DFT results

## Mg2Ga6N in Fm-3m
DFT-r2SCAN results
average volume per atom: 17.6 Å³ per atom

## Cd3 Hg3 S1 Se5 in Cm
MACE-MPA-0 (machine-learned potential) results
average volume per atom: 30.0 Å³ per atom